We ran r2SCAN+U on Mo2ZnO4 [#227] (absolute temperature 600 K) and found that its frequency at which the normalised accumulated lattice thermal conductivity for 100 nm crystallites reaches 50% is 89 1/cm and its frequency at which the normalised accumulated lattice thermal conductivity for 100 nm crystallites reaches 90% is 186 1/cm.
When VMg2SbO6 [#146] (absolute temperature 300 K) is calculated with r2SCAN meta-GGA, the frequency at which the normalised accumulated lattice thermal conductivity for 100 nm crystallites reaches 50% is 110 1/cm and the frequency at which the normalised accumulated lattice thermal conductivity for 100 nm crystallites reaches 90% is 297 1/cm.
We ran r2SCAN+rVV10 on Al2Se2S [C2/m] (at 600 K) and found that its frequency at which the normalised accumulated lattice thermal conductivity for 100 nm crystallites reaches 50% is 60 1/cm and its frequency at which the normalised accumulated lattice thermal conductivity for 100 nm crystallites reaches 90% is 130 1/cm.
When MnAl2AsO8 [Cmmm] (at 600 K) is calculated with r2SCAN+U, the frequency at which the normalised accumulated lattice thermal conductivity for 100 nm crystallites reaches 50% is 162 1/cm and the frequency at which the normalised accumulated lattice thermal conductivity for 100 nm crystallites reaches 90% is 399 1/cm.
When CrCoSbO6 [#102] (absolute temperature 600 K) is calculated with r2SCAN+U, the frequency at which the normalised accumulated lattice thermal conductivity for 100 nm crystallites reaches 50% is 123 1/cm and the frequency at which the normalised accumulated lattice thermal conductivity for 100 nm crystallites reaches 90% is 306 1/cm.
When MnSeS [R3m] (at 600 K) is calculated with r2SCAN+rVV10, the frequency at which the normalised accumulated lattice thermal conductivity for 100 nm crystallites reaches 50% is 83 1/cm and the frequency at which the normalised accumulated lattice thermal conductivity for 100 nm crystallites reaches 90% is 132 1/cm.
We ran r2SCAN meta-GGA on MgRu2O6 [P42/mnm] (at 600 K) and found that its frequency at which the normalised accumulated lattice thermal conductivity for 100 nm crystallites reaches 50% is 109 1/cm and its frequency at which the normalised accumulated lattice thermal conductivity for 100 nm crystallites reaches 90% is 302 1/cm.
We ran r2SCAN+rVV10 on GeSiSe3 [#12] (absolute temperature 600 K) and found that its frequency at which the normalised accumulated lattice thermal conductivity for 100 nm crystallites reaches 50% is 66 1/cm and its frequency at which the normalised accumulated lattice thermal conductivity for 100 nm crystallites reaches 90% is 139 1/cm.
When beta-MnO2 (absolute temperature 300 K) is calculated with r2SCAN+U, the frequency at which the normalised accumulated lattice thermal conductivity for 100 nm crystallites reaches 50% is 199 1/cm and the frequency at which the normalised accumulated lattice thermal conductivity for 100 nm crystallites reaches 90% is 355 1/cm.
When SnCrAgSe2S2 [#44] (absolute temperature 300 K) is calculated with r2SCAN meta-GGA, the frequency at which the normalised accumulated lattice thermal conductivity for 100 nm crystallites reaches 50% is 40 1/cm and the frequency at which the normalised accumulated lattice thermal conductivity for 100 nm crystallites reaches 90% is 106 1/cm.
We ran r2SCAN+rVV10 on ThTl4Te4 [#12] (absolute temperature 300 K) and found that its frequency at which the normalised accumulated lattice thermal conductivity for 100 nm crystallites reaches 50% is 18 1/cm and its frequency at which the normalised accumulated lattice thermal conductivity for 100 nm crystallites reaches 90% is 104 1/cm.
We ran r2SCAN meta-GGA on MgCa2Li4Si2N6 [#12] (absolute temperature 600 K) and found that its frequency at which the normalised accumulated lattice thermal conductivity for 100 nm crystallites reaches 50% is 139 1/cm and its frequency at which the normalised accumulated lattice thermal conductivity for 100 nm crystallites reaches 90% is 367 1/cm.
When Cu3PSe4 [#31] (absolute temperature 300 K) is calculated with r2SCAN meta-GGA, the frequency at which the normalised accumulated lattice thermal conductivity for 100 nm crystallites reaches 50% is 39 1/cm and the frequency at which the normalised accumulated lattice thermal conductivity for 100 nm crystallites reaches 90% is 91 1/cm.
When SrLiP [#194] (absolute temperature 300 K) is calculated with r2SCAN meta-GGA, the frequency at which the normalised accumulated lattice thermal conductivity for 100 nm crystallites reaches 50% is 82 1/cm and the frequency at which the normalised accumulated lattice thermal conductivity for 100 nm crystallites reaches 90% is 201 1/cm.
We ran r2SCAN+rVV10 on Y2SeS2 [#71] (absolute temperature 600 K) and found that its frequency at which the normalised accumulated lattice thermal conductivity for 100 nm crystallites reaches 50% is 85 1/cm and its frequency at which the normalised accumulated lattice thermal conductivity for 100 nm crystallites reaches 90% is 181 1/cm.
When Sr3Fe3SbSi2O14 [P321] (at 300 K) is calculated with r2SCAN+U, the frequency at which the normalised accumulated lattice thermal conductivity for 100 nm crystallites reaches 50% is 83 1/cm and the frequency at which the normalised accumulated lattice thermal conductivity for 100 nm crystallites reaches 90% is 346 1/cm.
We ran r2SCAN+U on PbSb2O6-type MnSb2O6 (absolute temperature 300 K) and found that its frequency at which the normalised accumulated lattice thermal conductivity for 100 nm crystallites reaches 50% is 96 1/cm and its frequency at which the normalised accumulated lattice thermal conductivity for 100 nm crystallites reaches 90% is 313 1/cm.
We ran r2SCAN meta-GGA on AlYCO [#186] (absolute temperature 600 K) and found that its frequency at which the normalised accumulated lattice thermal conductivity for 100 nm crystallites reaches 50% is 130 1/cm and its frequency at which the normalised accumulated lattice thermal conductivity for 100 nm crystallites reaches 90% is 313 1/cm.
When defect chalcopyrite In2ZnTe4 (absolute temperature 600 K) is calculated with r2SCAN+rVV10, the frequency at which the normalised accumulated lattice thermal conductivity for 100 nm crystallites reaches 50% is 32 1/cm and the frequency at which the normalised accumulated lattice thermal conductivity for 100 nm crystallites reaches 90% is 59 1/cm.
We ran r2SCAN meta-GGA on CuBS2 [#4] (absolute temperature 300 K) and found that its frequency at which the normalised accumulated lattice thermal conductivity for 100 nm crystallites reaches 50% is 59 1/cm and its frequency at which the normalised accumulated lattice thermal conductivity for 100 nm crystallites reaches 90% is 204 1/cm.
When Ba2SiTe2S2 [#11] (absolute temperature 300 K) is calculated with r2SCAN+rVV10, the frequency at which the normalised accumulated lattice thermal conductivity for 100 nm crystallites reaches 50% is 37 1/cm and the frequency at which the normalised accumulated lattice thermal conductivity for 100 nm crystallites reaches 90% is 84 1/cm.
When CaGeF6 [#148] (absolute temperature 300 K) is calculated with r2SCAN meta-GGA, the frequency at which the normalised accumulated lattice thermal conductivity for 100 nm crystallites reaches 50% is 47 1/cm and the frequency at which the normalised accumulated lattice thermal conductivity for 100 nm crystallites reaches 90% is 348 1/cm.
When α-AlLiO2 [#166] (absolute temperature 300 K) is calculated with r2SCAN meta-GGA, the frequency at which the normalised accumulated lattice thermal conductivity for 100 nm crystallites reaches 50% is 248 1/cm and the frequency at which the normalised accumulated lattice thermal conductivity for 100 nm crystallites reaches 90% is 495 1/cm.
When ZrLa2SrO6 [#146] (absolute temperature 600 K) is calculated with r2SCAN meta-GGA, the frequency at which the normalised accumulated lattice thermal conductivity for 100 nm crystallites reaches 50% is 55 1/cm and the frequency at which the normalised accumulated lattice thermal conductivity for 100 nm crystallites reaches 90% is 153 1/cm.
When Sn2Bi2Te5 [#164] (absolute temperature 300 K) is calculated with r2SCAN+rVV10, the frequency at which the normalised accumulated lattice thermal conductivity for 100 nm crystallites reaches 50% is 36 1/cm and the frequency at which the normalised accumulated lattice thermal conductivity for 100 nm crystallites reaches 90% is 96 1/cm.
We ran r2SCAN meta-GGA on TlPTeO5 [#2] (absolute temperature 300 K) and found that its frequency at which the normalised accumulated lattice thermal conductivity for 100 nm crystallites reaches 50% is 81 1/cm and its frequency at which the normalised accumulated lattice thermal conductivity for 100 nm crystallites reaches 90% is 408 1/cm.
We ran r2SCAN meta-GGA on AlSiP [#156] (absolute temperature 300 K) and found that its frequency at which the normalised accumulated lattice thermal conductivity for 100 nm crystallites reaches 50% is 154 1/cm and its frequency at which the normalised accumulated lattice thermal conductivity for 100 nm crystallites reaches 90% is 283 1/cm.
When MoScMgO4 [#74] (absolute temperature 600 K) is calculated with r2SCAN+U, the frequency at which the normalised accumulated lattice thermal conductivity for 100 nm crystallites reaches 50% is 97 1/cm and the frequency at which the normalised accumulated lattice thermal conductivity for 100 nm crystallites reaches 90% is 260 1/cm.
We ran r2SCAN meta-GGA on ilmenite-type CdGeO3 (absolute temperature 600 K) and found that its frequency at which the normalised accumulated lattice thermal conductivity for 100 nm crystallites reaches 50% is 78 1/cm and its frequency at which the normalised accumulated lattice thermal conductivity for 100 nm crystallites reaches 90% is 266 1/cm.
We ran r2SCAN+rVV10 on Bi2Ca4Te [#122] (absolute temperature 600 K) and found that its frequency at which the normalised accumulated lattice thermal conductivity for 100 nm crystallites reaches 50% is 37 1/cm and its frequency at which the normalised accumulated lattice thermal conductivity for 100 nm crystallites reaches 90% is 73 1/cm.
When SnSrSi3O9 [#188] (absolute temperature 600 K) is calculated with r2SCAN meta-GGA, the frequency at which the normalised accumulated lattice thermal conductivity for 100 nm crystallites reaches 50% is 70 1/cm and the frequency at which the normalised accumulated lattice thermal conductivity for 100 nm crystallites reaches 90% is 356 1/cm.
We ran r2SCAN meta-GGA on CaBa2C6O6N6 [#148] (absolute temperature 600 K) and found that its frequency at which the normalised accumulated lattice thermal conductivity for 100 nm crystallites reaches 50% is 62 1/cm and its frequency at which the normalised accumulated lattice thermal conductivity for 100 nm crystallites reaches 90% is 172 1/cm.